Simulation summary

crystal  system  method  remark  result
oxygen-deficient Y-doped rutile TiO2 (2 Ti-site Y and 1 O vacancy in 8 f.u.)  pseudomorphic (101) film on SnO2, lowest-energy arrangement identified, space group P1, parent rutile axes, single-domain constant-strain response at 0 K  DFT-PBEsol  the same calculation in r2SCAN+rVV10 missed its lab check; r2SCAN+rVV10 missed a lab check of how strain shifts anatase's soft mode; undoped rutile TiO2 comes out much too soft  through-thickness polarization induced by a 1 MV/cm field (polarity with the stronger response) 3.47 μC/cm²; energy density ∫E dP on charging to 1 MV/cm in the softer of the two out-of-plane directions 1.72 J/cm³
pair of neutral Ga and Os atoms in vacuum  lowest-energy electronic solution found  scalar-relativistic r²SCAN  -  E(HOMO) at a distance of 0.35 Å -1.99 eV; E(HOMO) at a distance of 0.4 Å -1.88 eV; E(HOMO) at a distance of 0.45 Å -2.03 eV; E(HOMO) at a distance of 0.5 Å -3.14 eV; E(HOMO) at a distance of 0.6 Å -5.26 eV; E(HOMO) at a distance of 0.7 Å -5.05 eV